Computed values

In the lab, NaSbO3 (R-3) shows a refractive index of 1.84 (brizziite, at 589 nm, in the basal plane) and a refractive index of 1.631 (brizziite, at 589 nm, along c). Calculations on ilmenite NaSbO3 [No. 148] with r2SCAN shifted to the HSE06 gap yield a refractive index for 589 nm light polarised normal to the c axis of 1.80 and a n_c(589 nm) of 1.74.
Calculations on Na2TlGaBr4 [No. 10] with HSE yield a computed minimum direct band gap of 3.62 eV, a computed band-gap energy (incl. SOC) of 3.30 eV and a computed E_g^dir (with SOC) of 3.51 eV.
With r²SCAN, we obtain for La2MgIr4Sb3 [No. 115] a La-5d N(E_F) per eV per La atom of 0.57, a La-4f N(E_F) per eV per La atom of 0.092, an Ir-5d N(E_F) per eV per Ir atom of 0.32, a Sb-5s N(E_F) per eV per Sb atom of 0.030 and a Sb-5p N(E_F) per eV per Sb atom of 0.22.
Calculations on HfNi8 [I4/mmm] with r²SCAN (remark: metallic, and in good metals electrons carry most of the heat) yield a bulk modulus divided by modulus of rigidity of 2.24, a longitudinal sound velocity v_L of 5.61 km s⁻¹, a transverse elastic wave velocity v_t of 2.97 km s⁻¹, a v_m of 3.31 km s⁻¹, a Debye temp. of 438 K and a lower limit of lattice thermal conductivity of 1.3 W m⁻¹ K⁻¹.